Calculated properties

Task: estimate the DFT (r2SCAN) result for yttrium scandium sulfide (YSc₂S₃) [#164] (uniaxial strain ε = -2% along [112̄0]).
Answer: density of states within about 0.2 eV of the Fermi level 0.472 states/eV per atom, energy relative to the unstrained cell 2.646 meV/atom and uniaxial stress, positive in tension -2.179 GPa

Task: estimate the DFT-LDA result for WMo [Fd-3m].
Answer: bulk modulus 320 GPa

Q: What does SCAN give for La₃B₂C₂N₂ [#12]?
A: The calculated band gap is 0.00 eV.

Task: estimate the evGW0@r2SCAN result for magnesium silver aluminum selenide (MgAgAlSe₃) [#8] (uniaxial strain ε = -1% along [010]).
Answer: calculated band gap 2.31 eV